Calculated properties

DFT (LDA) run on Zn2HgSe3 in #1 (remark: doubtful: it includes the strain energy of another functional's geometry) finished: mixing energy relative to HgSe and ZnSe in the P3221 structure = 14.15 meV atom⁻¹